A surface O atom (bonded to H and 2 Al, and to Ga of the adsorbate; donating 2 H bonds to O; level with the adsorbate-free surface's top heavy atom) beside intact adsorbed GaMe on hydroxyl-terminated α-Al2O3(0001) at a bridging OH coverage of 15.3 nm⁻² (coverage 0.73 per nm²) was studied in r²SCAN+rVV10, where its length of the O–H bond equals 0.98 Å, its shortest O–Al bond length equals 1.85 Å, its longest O–Al bond equals 2.02 Å, its d(O–Ga_ads) equals 2.21 Å and its H···O length of the shortest donated hydrogen bond equals 2.05 Å.

Within r²SCAN+rVV10, a surface O atom (bonded to H, and to Si of the adsorbate; accepting an H bond from O, donating an H bond to O; 0.8 Å above the adsorbate-free surface's top heavy atom) beside reacted SiCl2 (turned into Cl2HOSi (with OH from the slab, on Si)) on (101) surface of α-cristobalite SiO2 with a single-silanol density of 4.9 nm⁻² (coverage 0.61 per nm²) (remark: other products may be lower) is found to have a length of the O–H bond of 0.98 Å, a d(O–Si_ads) of 1.63 Å, a H···A hydrogen-bond length (accepted from O) of 1.90 Å and a d(H···O) of the donated H-bond of 1.82 Å.

A surface O atom (bonded to H and 2 Zr; 0.1 Å above the adsorbate-free surface's top heavy atom) beside reacted hexafluoroacetylacetone (enol) (split into C5HF6O2 (on Zr) and H (on O)) on bare monoclinic ZrO2(-111) (coverage 0.75 per nm²) was studied in r²SCAN+rVV10 (remark: other products may be lower), where its length of the O–H bond equals 0.97 Å, its shortest O–Zr bond length equals 2.18 Å and its longest O–Zr bond equals 2.21 Å.

Within r²SCAN+rVV10, a surface O atom (bonded to H and Ga, and to Hf of the adsorbate; 0.3 Å below the adsorbate-free surface's top heavy atom) beside the adsorbed product of the step O-H* + Hf(NMe2)4 → O-Hf(NMe2)3* + HNMe2 on hydroxyl-terminated beta-Ga2O3 (010) surface carrying 5.8 OH/nm² at terminal sites and 5.8 OH/nm² at bridging sites (coverage 0.73 per nm²) (remark: the product may have lower forms) is found to have a length of the O–H bond of 0.96 Å, a length of the O–Ga bond of 1.87 Å and a d(O–Hf_ads) of 2.14 Å.